Task: estimate the r2SCAN+U result for Sr2FeSbO6 [P21/c].
Answer: maximum on-site magnetic moment 4.01 μ_B and E(lowest non-FM order) − E(FM) -42 meV per magnetic atom

Q: What does r²SCAN give for Ba3CdN [P63/mmc]?
A: The maximum on-site magnetic moment is 0.55 μ_B, the μ_0M is 0.00 T, the magnitude of the spin polarisation P at the Fermi energy is 0.0 % and the E(lowest non-FM order) − E(FM) is -74 meV per magnetic atom.

Task: estimate the r²SCAN result for CrRu3 [P63/mmc].
Answer: maximum on-site magnetic moment 2.39 μ_B, μ_0M 0.17 T, magnitude of the spin polarisation P at the Fermi energy 3 % and E(lowest non-FM order) − E(FM) 17 meV per magnetic atom

Q: What does r²SCAN give for SrLaNiO4 [I4mm]?
A: The maximum on-site magnetic moment is 1.05 μ_B, the μ_0M is 0.00 T, the magnitude of the spin polarisation P at the Fermi energy is 0.0 % and the E(lowest non-FM order) − E(FM) is -5 meV per magnetic atom.

Task: estimate the r2SCAN+rVV10 result for Gd2AsI2 [P-3m1] (remark: the magnetic order is undecided).
Answer: maximum on-site magnetic moment 7.05 μ_B, μ_0M 0.00 T, magnitude of the spin polarisation P at the Fermi energy 0.0 % and E(lowest non-FM order) − E(FM) -4 meV per magnetic atom

Q: What does r2SCAN+U give for MnHfO3 [Ibca]?
A: The maximum on-site magnetic moment is 4.21 μ_B, the μ_0M is 0.00 T and the E(lowest non-FM order) − E(FM) is -12 meV per magnetic atom.

Q: What does r²SCAN give for K2Ag(SeO4)2 [C2/m]?
A: The maximum on-site magnetic moment is 0.45 μ_B, the μ_0M is 0.00 T and the E(lowest non-FM order) − E(FM) is -34 meV per magnetic atom.

Task: estimate the r²SCAN result for LaAgTc2O6 [Pmma].
Answer: maximum on-site magnetic moment 1.42 μ_B, μ_0M 0.00 T and E(lowest non-FM order) − E(FM) -308.5 meV per magnetic atom